Computed values

r2SCAN gives wurtzite Zn0.67Mg0.33O with 6.25% uncompensated vacancies on the oxygen sublattice (stress-free, one quasi-random Zn32Mg16O45 cell, uniform polarization reversal through the layered hexagonal structure) (remark: not checked against measurements) a switching barrier of 70.1 meV per formula unit, an energy of the reversed state relative to the start, with the dopants left in place of 0.3 meV per formula unit and a spontaneous polarization (half the charge switched along c) of 83.5 μC/cm².